Simulation summary

With r2SCAN meta-GGA, we obtain for ordered Cd0.5Zn0.5S (#160) a hole effective mass in the ab plane of 0.61 m_0 and a c-axis hole effective mass of 2.0 m_0. With r2SCAN+U+rVV10, we obtain for Br4MnSn (#12) an electron band mass of 0.63 m_0. With r2SCAN meta-GGA, we obtain for RhV (#65) a formation energy per atom of -0.4 eV/atom. With r2SCAN meta-GGA, we obtain for Au2BiIn2 (#36) an orbital-resolved DOS at EF for Au 5d (eV⁻¹ per Au atom) of 0.071, an orbital-resolved DOS at EF for In 5s (eV⁻¹ per In atom) of 0.13, an orbital-resolved DOS at EF for In 5p (eV⁻¹ per In atom) of 0.28, an orbital-resolved DOS at EF for Bi 6s (eV⁻¹ per Bi atom) of 0.034 and an orbital-resolved DOS at EF for Bi 6p (eV⁻¹ per Bi atom) of 0.47.